DFT results

Crystal	Symmetry	Functional	Density of electronic states g(E) within roughly 0.2 eV on either side of the Fermi level [states/eV per atom]
La2Pd2GeAs	No. 187	hybrid DFT (HSE06)	0.436